Task: estimate the detailed balance with unit sticking on r2SCAN+rVV10//rev-vdW-DF2 result for C2H4* on Ir(100) (remark: the same calculation in rev-vdW-DF2 missed its lab check on binding energies).
Answer: log10(k_des/s⁻¹) at 200 °C -3.2, log10(k_des/s⁻¹) at 300 °C 0.2 and log10(k_des/s⁻¹) at 400 °C 2.6

Task: estimate the detailed balance with unit sticking on rev-vdW-DF2 result for the ScCl3 adsorbate on a Sc/Si-terminated ScSi(010) slab (bulk axes c < a < b) (remark: this method missed its lab check on binding energies).
Answer: log10(k_des/s⁻¹) at 200 °C -24.1, log10(k_des/s⁻¹) at 300 °C -16.9 and log10(k_des/s⁻¹) at 400 °C -11.8